Computed values

With HSE06, we obtain for Co6Al3Ga5 [No. 6] (remark: doubtful: it includes the strain energy of another functional's geometry) an energy relative to the composition-weighted average of Co3Ga4 and Co3Al4 in their R-3m forms of -6.901 meV/atom.